First-principles data

AuInSe$_{2}$ (#121) / the study of doping limits (r²SCAN+rVV10, against HSE06's band edges) / n-type Fermi-level pinning position below the conduction band edge 0.66 eV
Cu3AsS4 (I-42m) / the study of doping limits (r²SCAN, against HSE06's band edges) / n-type Fermi-level pinning position below the conduction band edge 0.14 eV / p-type Fermi level limit above E$_{v}$ -1.17 eV / lower of the n-type and p-type doping limits -1.17 eV
delafossite CuInO2 (R-3m) / the study of doping limits (r²SCAN, against HSE06's band edges) / n-type Fermi-level pinning position below the conduction band edge -0.23 eV / p-type Fermi level limit above E$_{v}$ -0.41 eV
ordered AgAlSe$_{1.5}$S$_{0.5}$ (#5) / the study of doping limits (r²SCAN, against HSE06's band edges) / n-type Fermi-level pinning position below the conduction band edge 0.88 eV / p-type Fermi level limit above E$_{v}$ -0.04 eV